DFT results

ZnBa<sub>3</sub>ON<sub>2</sub> [#123]
functional: r2SCAN meta-GGA
shear modulus: 29.6 GPa
Young's modulus: 77.0 GPa
Poisson ratio: 0.30
density: 5.60 g/cm³
hydrostatic bulk modulus: 62.5 GPa
universal anisotropy index: 0.63

BiCa<sub>2</sub>SbO<sub>6</sub> [#148]
functional: r2SCAN meta-GGA
shear modulus: 62.3 GPa
Young's modulus: 161 GPa
Poisson ratio: 0.29
density: 5.98 g/cm³
hydrostatic bulk modulus: 128 GPa
universal anisotropy index: 0.40